Simulation summary

* cubic BN, (110)-oriented surface, film thickness 15.3 Å: r²SCAN+rVV10 valence band maximum below the vacuum level 6.95 eV
* Li4SrN2 (I41/amd, no. 141): MACE-MPA-0+D3(BJ) (machine-learned potential) elastic stiffness c44 15.14 GPa, Poisson's ratio ν_H in the Hill approximation 0.306, polycrystalline longitudinal elastic wave velocity v_l 6.131 km s⁻¹, polycrystalline shear wave velocity 3.243 km s⁻¹, θ_D from the mean sound velocity 456.7 K
* Lu2LaIn5Ga4 (Pmm2, no. 25): DFT (PBEsol) N(E) within ~0.4 eV of E_F 0.428 states/eV per atom
* InMnO3 (P63/mmc, no. 194), neutral O monovacancy (V_O) (4-fold site), 30-atom host supercell, chemical potentials taken from the elemental phases: vdW-DF (remark: not the ground state; doubtful: it includes the strain energy of another functional's geometry) energy of formation 4.09 eV
* epsilon-Ti2N, (100)-oriented surface, film thickness 4.9 Å: DFT (PBEsol) N(E) within ~0.2 eV of E_F 1.498 states/eV per atom
* Ge5SSe2Te2 (Cm, no. 8): optB88-vdW calculated E_g (direct) 0.372 eV
* PtMo3Se8 (Pmm2, no. 25), neutral Se monovacancy (V_Se) (site 1 of 4), 24-atom supercell: rVV10 mean radial shift ⟨Δr⟩ of the defect's first neighbours (negative if inward) 0.012 Å, largest displacement of a host atom 0.175 Å
* GaScAl2O6 (Imm2, no. 44), N-on-O substitution (N_O) (next to 2 Al and 1 Sc), substitution level 1/24: r2SCAN meta-GGA total spin magnetic moment of the cell 1 Bohr magnetons, largest on-site spin moment 0.565 Bohr magnetons